strontium titanate (100) (Pm3̄m) deposited on gallium arsenide (100) (F4̄3m), fit 2; r²SCAN+rVV10 with HSE06 band edges; band offset VBM(film) − VBM(substrate): -2.67 eV; band offset CBM(film) − CBM(substrate): -0.643 eV [measured: the interface of GaAs with SrTiO3: valence band offset 2.5 eV (GaAs's edge is the higher, film, oxide grown by MBE, XPS), conduction band offset 0.6 eV (in size, MBE film, XPS)]
tantalum (110) (Im3̄m)/AlGaN₂ (100) (Pmc2₁) [wurtzite (11-20)] contact, fit 2; r²SCAN+rVV10 with HSE06 band edges (remark: this method failed a lab check: a barrier's change between two metals on one substrate); ΦBn: 1.52 eV; ΦBp: 2.87 eV
carbon (110) (Fd3̄m) deposited on scandium oxide (110) (Ia3̄); r²SCAN+rVV10 with HSE06 band edges; band offset VBM(film) − VBM(substrate): 1.69 eV; band offset CBM(film) − CBM(substrate): 1.30 eV
Sc₂NbMoC₃H (space group R3m); r²SCAN; W_adh with Mg(0001) (DFT, r²SCAN): 3.09 J m⁻²; wetting ratio Wad/2γ with Mg(0001) (r²SCAN): 2.53
film of molybdenum (100) (Im3̄m) on AlGaN₂ (010) (Pmc2₁) [wurtzite (10-10)]; r²SCAN+rVV10 (remark: this method failed a lab check: work of separation); ideal work of separation: 2.95 J m⁻²
film of bismuth oxyiodide (001) (P4/nmm) on lanthanum fluorosulfide (001) (P4/nmm), fit 2; r²SCAN+rVV10; ideal work of separation: 0.220 J m⁻²; shortest interatomic distance across the interface: 3.64 Å; interfacial dipole: -0.183 eV
film of magnesium chloride (0001) (P3̄m1) on bismuth sulfide (100) (Pnma); r²SCAN+rVV10; ideal work of separation: 0.153 J m⁻²; shortest interatomic distance across the interface: 3.27 Å; interfacial dipole: -0.0429 eV
Cmcm YGe3(001) on Fm-3m NaBr(100); r²SCAN+rVV10; shortest interatomic distance across the interface: 2.90 Å; interfacial dipole: 0.557 eV